When LaB2C2 (P4/mbm) is calculated with r2SCAN+rVV10, the shear modulus is 122.7 GPa and the modulus of elasticity is 297 GPa.
When zircon-type YCrO4 is calculated with r2SCAN+U, the shear modulus is 50 GPa and the modulus of elasticity is 134 GPa.